compound; system; method; remark; C–H bond length [Å]; C–Si bond length [Å]; z − z(top heavy atom of the adsorbate-free surface) [Å]
pristine monoclinic HfO2(001); "C atom (bonded to 3 H and Si; one of 3 alike) of intact adsorbed SiMe3Cl, adsorbed at a surface density of 0.95 × 10¹⁴ per cm²"; r²SCAN+rVV10; "the surface is metastable, as it has a lower form; at best metastable, as a reacted form is lower; a bond of the surface opens"; 1.09; 1.85; 3.3